[HSE] cubic K₂Pb₂O₃ (space group I2₁3, no. 199), substitutional Cl impurity at the O site (Cl_O), 1 in 12 (remark: doubtful: it includes the strain energy of another functional's geometry): ΔE_sub = 1.22 eV
[PET-OMat-S (machine-learned potential)] ZrS₂I₂, substitutional Se impurity at the I site (Se_I) in a sheet, 1 in 12: ΔE_sub = 1.12 eV
[GGA-PBEsol] cubic Mn₄Ir₇Ge₆ (space group Im3̄m, no. 229), substitutional Cu impurity at the Ir site (Cu_Ir) (6-fold site), 1 in 14 (remark: not the ground state): ΔE_sub = 1.45 eV
[r²SCAN] rhombohedral Cs₃RhF₆ (space group R3̄, no. 148), substitutional K impurity at the Cs site (K_Cs) (site 1 of 2), 1 in 9 (remark: doubtful: it relaxed to a cell whose proportions differ from the given one's by over 8%): ΔE_sub = -0.52 eV
[PBEsol+D3] monoclinic Zn₂Sn₂As₃Sb (space group C2, no. 5), substitutional Au impurity at the Zn site (Au_Zn), 1 in 8 (remark: doubtful: it includes the strain energy of another functional's geometry): ΔE_sub = 1.10 eV
[GGA-PBEsol] LaY4In5 (space group P4/mmm), Zr substituting for Y (site 1 of 2), 1 in 16: ΔE_sub = 0.80 eV
[r²SCAN+SOC] monoclinic In₄P₂AsSb (space group Cm, no. 8), substitutional Se impurity at the As site (Se_As) (site 2 of 2), 1 in 6 (remark: doubtful: it includes the strain energy of another functional's geometry): ΔE_sub = 0.11 eV
[HSE] tetragonal Ca₂Cu₄Si₃P (space group P4mm, no. 99), substitutional As impurity at the P site (As_P), 1 in 4: ΔE_sub = 0.18 eV
[MACE-MPA-0 (machine-learned potential)] cubic ZrRhNiIn (space group F4̄3m, no. 216), substitutional Cd impurity at the In site (Cd_In), 1 in 8: ΔE_sub = 0.52 eV
[optB88-vdW] hexagonal UReB₃ (space group P6₃/mmc, no. 194), substitutional Zr impurity at the U site (Zr_U), 1 in 12 (remark: doubtful: it includes the strain energy of another functional's geometry): ΔE_sub = -0.02 eV
[MACE-MPA-0 (machine-learned potential)] tetragonal Mn₂Fe₅Co (space group I4/mmm, no. 139), substitutional Al impurity at the Co site (Al_Co), 1 in 4: ΔE_sub = -0.93 eV
[PET-OMat-S (machine-learned potential)] cubic AuZnGe (space group F4̄3m, no. 216), substitutional Al impurity at the Zn site (Al_Zn), 1 in 8: ΔE_sub = -0.29 eV